## Rb2InGaH4 (No. 51), gap: HSE06, wavelength: 589, thickness: 500
r2SCAN results
calculated Kane energy at the minimum direct band gap: 0.45 eV

## CdSnSeBr2 (No. 63), gap: G0W0, wavelength: 589, thickness: 500
r2SCAN+rVV10 results
calculated Kane energy at the minimum direct band gap: 0.10 eV

## TlInCl2 (No. 62), gap: HSE06, wavelength: 450, thickness: 500
r2SCAN+rVV10 results
calculated Kane energy at the minimum direct band gap: 0.08 eV

## Li4ZrTiO6 (No. 5), gap: G0W0, wavelength: 589, thickness: 500
r2SCAN results
calculated Kane energy at the minimum direct band gap: 0.06 eV

## Ca2CdSnS4 (No. 25), gap: HSE06, wavelength: 589, thickness: 500
r2SCAN results
calculated Kane energy at the minimum direct band gap: 3.86 eV

## CdC2O4 (P21/c), gap: HSE06, wavelength: 589, thickness: 500
r2SCAN results
calculated Kane energy at the minimum direct band gap: 0.12 eV

## chalcopyrite cadmium silicon diarsenide (No. 122), gap: HSE06, wavelength: 589, thickness: 500
r2SCAN+rVV10 results
calculated Kane energy at the minimum direct band gap: 5.02 eV

## BaYCuSe3 (Cmcm), gap: HSE06, wavelength: 589, thickness: 500
r2SCAN results
calculated Kane energy at the minimum direct band gap: 0.00 eV

## Ra3Dy4O9 (No. 155), gap: HSE06, wavelength: 589, thickness: 500
PBE results
remark: 4f levels left out
calculated Kane energy at the minimum direct band gap: 1.07 eV

## BaSi6ON8 (No. 58), gap: G0W0, wavelength: 589, thickness: 500
r2SCAN results
calculated Kane energy at the minimum direct band gap: 0.53 eV

## Sr2NiH4 (No. 15), gap: HSE06, wavelength: 480, thickness: 500
r2SCAN results
calculated Kane energy at the minimum direct band gap: 0.11 eV

## Rb2CuP (No. 63), gap: HSE06, wavelength: 589, thickness: 500
r2SCAN+rVV10 results
calculated Kane energy at the minimum direct band gap: 0.30 eV

## K13Fe4O17 (No. 2), gap: HSE06, wavelength: 589, thickness: 500
r2SCAN+U results
calculated Kane energy at the minimum direct band gap: 0.00 eV

## hexagonal trisodium phosphide, gap: HSE06, wavelength: 589, thickness: 500
r2SCAN results
calculated Kane energy at the minimum direct band gap: 4.10 eV

## CsTaB2O6 (Cc), gap: HSE06, wavelength: 589, thickness: 500
r2SCAN+rVV10 results
calculated Kane energy at the minimum direct band gap: 0.00 eV

## HfSe2S (No. 11), gap: HSE06, wavelength: 589, thickness: 500
r2SCAN+rVV10 results
calculated Kane energy at the minimum direct band gap: 0.00 eV

## YTh2SiN5 (No. 33), gap: G0W0, wavelength: 589, thickness: 500
r2SCAN results
calculated Kane energy at the minimum direct band gap: 0.01 eV

## RbNi(SeH)Se (No. 11), gap: HSE06, wavelength: 510, thickness: 500
r2SCAN+rVV10 results
calculated Kane energy at the minimum direct band gap: 0.00 eV

## RbLaO2 (No. 166), gap: HSE06, wavelength: 589, thickness: 500
r2SCAN results
calculated Kane energy at the minimum direct band gap: 0.48 eV

## NaIn4Br5 (No. 71), gap: HSE06, wavelength: 589, thickness: 500
r2SCAN+rVV10 results
calculated Kane energy at the minimum direct band gap: 2.33 eV

## KPd3Br7 (No. 146), gap: HSE06, wavelength: 589, thickness: 500
r2SCAN+rVV10 results
calculated Kane energy at the minimum direct band gap: 0.22 eV

## Lu2SbSe3I3 (No. 8), gap: HSE06, wavelength: 589, thickness: 500
r2SCAN results
calculated Kane energy at the minimum direct band gap: 0.72 eV

## Na4BaP2 (No. 166), gap: HSE06, wavelength: 589, thickness: 500
r2SCAN results
calculated Kane energy at the minimum direct band gap: 6.82 eV

## Na4SrP2 (No. 166), gap: HSE06, wavelength: 589, thickness: 500
r2SCAN results
calculated Kane energy at the minimum direct band gap: 3.45 eV